## orthorhombic Sc$_2$GaO$_4$ [Immm]
r2SCAN results
formation energy from the elements: -3.0 eV/atom

## ZnIn2P2Te [Pmn21]
HSE06, with r²SCAN's spin-orbit correction results
calculated bandgap of the PV cell absorber: 1.39 eV

## AuNbSe4 [P-1]
r²SCAN+rVV10 results
total magnetic moment per atom: 0.0 Bohr magnetons per atom

## TlAuS2 [P4/mbm], (210) surface
r2SCAN results
surface formation energy: 0.2 J m-2

## GdB2C [R-3m]
r2SCAN results
remark: the magnetic order is undecided
site magnetic moment (max.): 6.95 μ_B
saturation magnetisation μ_0M_s: 0.00 T
magnitude of the spin polarisation P at the Fermi energy: 0.00 %
FM stabilisation energy against the most favourable competing order: -9 meV per magnetic atom

## Ti2GeO5 [Imma]
r²SCAN+U results
mass per unit volume: 4.31 g/cm3
decomposition energy ΔE$_d$ (compound minus competing phases): 42 meV atom⁻¹
density of states at the Fermi level: 0.01 per eV per atom

## monoclinic VSCl [C2/m]
r²SCAN+rVV10 results
formation energy from the elements: -1.5 eV/atom

## tetragonal KLiTiF$_5$ [P4/nmm]
r²SCAN+U results
site magnetic moment (max.): 0.66 μ_B
saturation magnetisation μ_0M_s: 0.00 T
FM stabilisation energy against the most favourable competing order: -16 meV per magnetic atom

## tetragonal Pa$_2$AsS [P4/mmm]
r2SCAN results
K$_0$: 121 GPa

## hexagonal beryllium selenide (BeSe) [P6$_3$/mmc]
HSE06 results
calculated E$_g$: 1.1 eV
experiment: BeSe (F-43m): band gap = 4.2 eV

## tetragonal MoFe$_2$Ga$_4$ [I4/mmm]
r2SCAN results
cell volume per atom: 15 Å³/atom

## monoclinic Cu$_2$CrO$_5$ [C2/c]
r²SCAN+U results
mass per unit volume: 4.68 g/cm3
decomposition energy ΔE$_d$ (compound minus competing phases): 46 meV atom⁻¹

## tetragonal Sc$_4$Co$_2$Pd$_5$Sn$_4$ [P$\bar{4}$2m]
r2SCAN results
site magnetic moment (max.): 1.76 μ_B
saturation magnetisation μ_0M_s: 0.00 T
magnitude of the spin polarisation P at the Fermi energy: 0.00 %
FM stabilisation energy against the most favourable competing order: -5 meV per magnetic atom

## triclinic NbGe$_5$ [P$\bar{1}$], no spin
r2SCAN results
formation energy from the elements: 0.0 eV/atom

## ErFe3N4 [Pnma], no spin
r2SCAN results
cell volume per atom: 10 Å³/atom

## monoclinic ordered Bi$_2$Te$_{0.5}$S$_{2.5}$ [P2$_1$/m]
r²SCAN+rVV10 results
formation energy from the elements: -0.4 eV/atom